DFT results

B2O2NH (C2) | HSE | enthalpy of formation -1.74 eV atom⁻¹
LaNiGa (No. 189) | r²SCAN | bulk modulus K 81 GPa
AlAsO3 (P6322) | r²SCAN+rVV10 | enthalpy of formation -2.34 eV atom⁻¹
Rb2LiTiF6 (No. 225) | r²SCAN+U (remark: the magnetic order is undecided) | net magnetic moment μ 0.10 μ_B/atom
BaLaPt7 (R-3m) | r²SCAN | net magnetic moment μ 0.00 μ_B/atom
Mg3SbBr3 (Pm-3m) | a fit to the RPA's screening (on r²SCAN's bands) | range-separation parameter μ 1.16 Å⁻¹
K2Ca3Ge8 (No. 1) | r²SCAN | V/N 28.0 Å³/atom
SmMoO3 (No. 62) | r²SCAN (remark: 4f levels left out) | calculated band-gap energy 1.40 eV
FeRuO3F2 (No. 38) | r²SCAN | V/N 12.9 Å³/atom
Li3VO4 (I-42m) | GGA-PBEsol | net magnetic moment μ 0.00 μ_B/atom
SrBe2As2 (No. 164), no spin | r²SCAN | enthalpy of formation -0.72 eV atom⁻¹
LaAlSi2 (No. 164) | GGA-PBE | enthalpy of formation -0.52 eV atom⁻¹
Mn3Ni2PdAs3 (No. 44) | r²SCAN | enthalpy of formation -0.40 eV atom⁻¹
Na2MgGeO4 (No. 7) | r²SCANh | V/N 13.2 Å³/atom
Li3Sc3Nb2C4 (No. 164) | r²SCAN | net magnetic moment μ 0.07 μ_B/atom
Cs4Ba3Mg10P10 (No. 38) | LAK | net magnetic moment μ 0.00 μ_B/atom
CsScSn2S6 (P-31m) | GGA-PBE | enthalpy of formation -0.98 eV atom⁻¹
silver tetrafluoroaurate (No. 140) | r²SCAN+rVV10 | bulk modulus K 60 GPa
Li4MgCr2H12 (C2/m) | r²SCAN | maximum on-site magnetic moment 2.09 μ_B | magnetization 0.41 T
Ra3Al2O6 (No. 2) | r²SCAN | calculated minimum direct band gap 3.68 eV
matlockite-type yttrium oxychloride | HSE | calculated band-gap energy 6.44 eV
Tl2O2F (C2/m) | r²SCAN+rVV10 | crystallographic density Dx 8.39 g/cm^3 | cohesive energy per atom 3.36 eV atom⁻¹
beryllia (No. 136) | derived from r²SCAN and from AFQMC on cohesion (with the RPA's size correction) | cohesive energy density (CED) by auxiliary-field QMC 0.869 eV/Å³
Mn2FeMoO6 (No. 146) | HSE | calculated band-gap energy 0.82 eV